Within PET-OMAD-S (machine-learned potential), InNV₃ (space group No. 221) is found to have a volume of 13 Å³/atom.